DFT results

RPBE at r2SCAN's lattice predicts that $\mathrm{P_{In}}$–$\mathrm{C_{P}}$ in zinc-blende indium monophosphide [#216] (charge +1, C3v symmetry) (remark: further local modes may be missing) has a bond length r(C–P) at the defect centre (64-site cell, one-point Brillouin-zone sampling) of 1.800 Å.